First-principles data

| compound | space group | functional | result |
|---|---|---|---|
| PuBr₂F₄ | P-1 | r2SCAN+rVV10 | Pu atomic magnetic moment μ(Pu) 3.69 μ_B; Br atomic magnetic moment μ(Br) -0.04 μ_B |
| V₂Fe₃Pt₄ | C2/m | DFT-r2SCAN | V atomic magnetic moment μ(V) -1.67 μ_B |
| MnPt9In2 | P4/mmm | DFT-r2SCAN | Mn atomic magnetic moment μ(Mn) 4.07 μ_B |
| Sc₃TiCo₄ | P4/mmm | DFT-r2SCAN | Ti atomic magnetic moment μ(Ti) -0.54 μ_B |
| CrPaF₆ | I4/mmm | r2SCAN+U | Cr atomic magnetic moment μ(Cr) 3.12 μ_B; Pa atomic magnetic moment μ(Pa) 0.83 μ_B |
| MnNb(PO₄)₂ | P2₁/m | r2SCAN+U | Mn atomic magnetic moment μ(Mn) 4.12 μ_B; Nb atomic magnetic moment μ(Nb) -0.49 μ_B |
| Ca₂EuSbO₆ | Pc | DFT-r2SCAN | Eu atomic magnetic moment μ(Eu) 5.97 μ_B |
| Na₁₄Fe₂O₉ | P-1 | r2SCAN+U | Fe atomic magnetic moment μ(Fe) 3.30 μ_B |
| Li₃CeP₂ | P-3m1 | DFT-r2SCAN | Ce atomic magnetic moment μ(Ce) 0.98 μ_B |
| SrRh₂Ga₂B | P4/mmm | DFT-r2SCAN | Rh atomic magnetic moment μ(Rh) 0.13 μ_B |
| Hf4MnPd | P4/mmm | DFT-r2SCAN | Mn atomic magnetic moment μ(Mn) 3.80 μ_B |
| Sc3FePd2 | P4/mmm | DFT-r2SCAN | Fe atomic magnetic moment μ(Fe) 2.29 μ_B; Pd atomic magnetic moment μ(Pd) 0.03 μ_B |
| Rb₃Cu₂PuCl₉ | C2/m | r2SCAN+rVV10 | Cu atomic magnetic moment μ(Cu) -0.29 μ_B; Pu atomic magnetic moment μ(Pu) 4.49 μ_B |
| MoCrIr₆ | P4/mmm | DFT-r2SCAN | Mo atomic magnetic moment μ(Mo) 0.30 μ_B; Cr atomic magnetic moment μ(Cr) 2.63 μ_B |
| Tl2HgPuCl6 | R3 | r2SCAN+U | Pu atomic magnetic moment μ(Pu) 3.88 μ_B |
| RbTl₂MnCl₆ | P2₁/c | r2SCAN+U+rVV10 | Mn atomic magnetic moment μ(Mn) 3.83 μ_B |
| C₇H₄CuN₄O₃ | P-1 | r2SCAN+rVV10 | Cu atomic magnetic moment μ(Cu) 0.72 μ_B |
| Y₅Sc | P-62m | DFT-r2SCAN | Sc atomic magnetic moment μ(Sc) 0.63 μ_B |
| K₂CoSi₃O₈ | P1 | r2SCAN+U | Co atomic magnetic moment μ(Co) 2.51 μ_B |
| GdYMn₂Cl₂ | P3m1 | r2SCAN+rVV10 | Gd atomic magnetic moment μ(Gd) 7.14 μ_B; Y atomic magnetic moment μ(Y) -0.13 μ_B |
| RbLiRuF₆ | P312 | DFT-r2SCAN | Ru atomic magnetic moment μ(Ru) 1.20 μ_B; F atomic magnetic moment μ(F) 0.06 μ_B |
| LiPuSe₂ | R-3m | DFT-r2SCAN | Pu atomic magnetic moment μ(Pu) 4.82 μ_B; Se atomic magnetic moment μ(Se) -0.07 μ_B |
| NiRh₄Ir₇ | P-1 | DFT-r2SCAN | Ni atomic magnetic moment μ(Ni) 0.87 μ_B |
| ZrMo₃Fe₈ | P3m1 | DFT-r2SCAN | Zr atomic magnetic moment μ(Zr) -0.32 μ_B |